Calculations on CdPbHg4Se2Te4 in C2 with r²SCAN+rVV10 yield an enthalpy of formation of -0.26 eV/atom.